Calculated properties

gaseous ReCl5, name: rhenium pentachloride
functional: CCSD(T)//ωB97X-D3(BJ)
remark: not checked against measurements
vertical ionization energy: 9.38 eV
adiabatic ionization energy: 9.42 eV
vertical electron affinity: 3.35 eV
adiabatic electron affinity: 3.96 eV
anion vertical detachment energy: 4.48 eV

parallel-stacked heterobilayer of MgBr2 on GaSe sliding from the AbbA BcA to the AbbA CaB configuration, sites lettered from the bottom, anions in capitals, strained to a common lattice
functional: HSE06-D3(BJ) on r2SCAN+rVV10 geometries
remark: not checked against measurements
change in the electrostatic potential step (vacuum above minus below): 5.0 mV
switchable 2D polarization (half the magnitude of the change in the vertical dipole per area): 0.022 pC/m